Simulation summary

formula	case	functional	bond distance from tungsten to the nearest carboxyl oxygen of the ligand [Å]	maximum bond length d(W–O) to the ligand's carboxyl oxygen [Å]	length of the terminal W–oxo bond [Å]	W–OOH distance [Å]	shortest W–O(aqua) bond length [Å]	W–H2O bond length (max) [Å]
uncharged aqueous species [WO(C2O4)(OH)(H2O)2]	distorted octahedral, doublet, ligand bound by 2 carboxyl O; ligand, in any protonation state: oxalate	B3LYP-D4/C-PCM with no outer waters	2.027	2.077	1.711	1.941	2.143	2.333